Calculated properties

crystal  space group  theory  magnetic moment [μB/atom]
Pb2Na3Cl7  Cm, monoclinic  r²SCAN+rVV10  0.00
YSi2  P6/mmm  r2SCAN  0.00
GaNa3P2  Ibam, orthorhombic  r2SCAN  0.00
NaRbTeCl6  P312, trigonal  r²SCAN+rVV10  0.00